DFT results

tetragonal intermetallic Er₂Pd₂Pb (P4/mbm, no. 127) | r2SCAN meta-GGA | shear modulus of elasticity: 32.6 GPa | Young's modulus (Y): 87.6 GPa | transverse contraction ratio: 0.35 | volumetric mass density: 11.6 g/cm3 | bulk modulus of elasticity: 94.4 GPa | A_U: 0.06